At the HSE06 level, K2OsI2Cl4 (C2/m) shows a calculated band gap of 1.31 eV.
According to HSE06, CsK2PuF6 (R3) has a calculated band gap of 3.52 eV.
At the HSE06 level, BaAtF (P4/nmm) shows a calculated band gap of 4.58 eV.
According to r2SCAN, MgCu$_2$Au$_2$ (#12) has a calculated band gap of 0.00 eV.
At the HSE06 level, TbAsSe (#62) (remark: 4f levels left out) shows a calculated band gap of 0.00 eV.
At the HSE06 level, SrAuF$_6$ (#12) shows a calculated band gap of 2.23 eV.
At the HSE06 level, NaYP₄O₁₂ (P2₁/c) shows a calculated band gap of 7.72 eV.
At the HSE06 level, Mn2GaS4 (Fd-3m) shows a calculated band gap of 0.00 eV.
At the r²SCAN+rVV10 level, Fr$_2$AgScBr$_6$ (#225) shows a calculated band gap of 3.19 eV.
According to HSE06, ZnNi$_4$O$_5$ (#71) has a calculated band gap of 3.85 eV.
At the r2SCAN level, ScPdPtZn (#216) shows a calculated band gap of 0.00 eV.
According to HSE06, RbBiAuCl$_6$ (#5) has a calculated band gap of 1.74 eV.
According to r²SCAN+rVV10, KLiReBr$_6$ (#163) has a calculated band gap of 1.88 eV.
According to HSE06, Sr$_2$Ir$_3$O$_9$ (#197) has a calculated band gap of 0.00 eV.
At the HSE06 level, Ti4VN4 (I4/m) shows a calculated band gap of 0.00 eV.
According to HSE06, Cs$_2$BaCdI$_6$ (#225) has a calculated band gap of 3.44 eV.
At the HSE06 level, K₂MnH₅ (P4/mmm) shows a calculated band gap of 2.01 eV.
At the HSE06 level, Tl$_2$CrBr$_4$ (#139) shows a calculated band gap of 0.17 eV.
According to r2SCAN, HfTaMn$_4$ (#187) has a calculated band gap of 0.00 eV.
According to HSE06, Li$_8$PoO$_6$ (#148) has a calculated band gap of 4.31 eV.
At the r²SCAN+U level, Sr$_2$YCr$_3$O$_8$ (#123) shows a calculated band gap of 0.00 eV.
At the HSE06 level, ordered NaBr$_{0.75}$Cl$_{0.25}$ (#221) shows a calculated band gap of 5.73 eV.
At the GW (G0W0 from r²SCAN) level, orthorhombic silicon diarsenide shows a calculated band gap of 1.70 eV.
At the HSE06 level, Rb$_2$MgSnCl$_6$ (#225) shows a calculated band gap of 3.86 eV.